Crystal	Space group	Case	Theory	avg. NN distance r_NN [angstrom]	z_max − z_min of the atomic positions [angstrom]	a-axis lattice constant [angstrom]	b [angstrom]
Cu₂Te	Cmcm, no. 63	two-dimensional crystal, number of layers: 1	r2SCAN+D3(BJ)	2.493	5.856	3.178	3.886